Calculated properties

Task: estimate the r²SCAN result for Pt2AgCu3 (space group P4/mmm, tetragonal).
Answer: C33 185.2 GPa, C44 90.71 GPa, Poisson's ratio (Voigt–Reuss–Hill average) 0.356, polycrystalline longitudinal elastic wave velocity v_l 4.256 km s⁻¹, transverse elastic wave velocity in the polycrystal 2.014 km s⁻¹ and Debye temperature from elastic constants 281.7 K

Task: estimate the r²SCAN result for MnCo2Ni9 (space group P4/mmm, tetragonal) (at 4 GPa) (remark: doubtful).
Answer: density of states within about 0.4 eV of the Fermi energy 0.919 states/eV per atom

Task: estimate the PBEsol result for Au2HgSiSTe3 (space group Cm, monoclinic).
Answer: cell volume per atom 27.5 Å^3/atom

Q: What does rev-vdW-DF2 give for La2GeCl2 (space group R-3m, rhombohedral) (+1.6% biaxial strain in the (0001) plane)?
A: The electron effective mass is 0.40 mₑ.

Task: estimate the PBEsol result for CaAl2S4 (space group I422, tetragonal) (+0.8% uniaxial strain along [100]).
Answer: lattice parameter c 5.856 angstrom, density 2.481 g/cm3, mean NN distance 2.368 angstrom, shortest Ca nearest-neighbour distance 3.004 angstrom, maximum first-shell bond length around calcium 3.039 angstrom and mean lateral strain ε_lat -0.221 %

Task: estimate the PBEsol result for MgMnSi (space group P4/nmm, tetragonal) (+2.4% uniaxial strain along [001], other dimensions held).
Answer: mean NN distance 2.510 angstrom, shortest Si nearest-neighbour distance 2.376 angstrom and maximum first-shell bond length around silicon 2.376 angstrom

Task: estimate the evGW0@r²SCAN result for CsGaCdCl6 (space group P312, trigonal).
Answer: calculated bandgap 6.86 eV

Task: estimate the PBEsol result for Mn5In2Al (space group I4/mmm).
Answer: C13 109.0 GPa, C33 183.7 GPa, C44 96.57 GPa, highest spin magnetic moment among all atomic sites 2.307 μB, Poisson's ratio (Voigt–Reuss–Hill average) 0.292 and polycrystalline longitudinal elastic wave velocity v_l 5.406 km s⁻¹